{"formula": "Fe3Ni2(011)", "sg": "Immm, no. 71", "case": "terminated by half a layer of Fe, with Fe and Ni beneath", "xc": "r²SCAN", "work function Φ [eV]": 4.22}
{"formula": "Hf2NiAl8(100)", "sg": "P4/mmm, no. 123", "case": "Hf2NiAl3-terminated, with 5 Al beneath", "xc": "r²SCAN", "work function Φ [eV]": 4.29}
{"formula": "Mg5Rh2(0001)", "sg": "P6_3/mmc, no. 194", "case": "terminated by half a layer of Mg, with 3 Mg beneath", "xc": "r²SCAN", "work function Φ [eV]": 3.41}
{"formula": "L12 Cu3Ag", "sg": "Pm-3m", "case": "(110) surface, ending in 2 Cu over CuAg", "xc": "r²SCAN", "work function Φ [eV]": 4.40}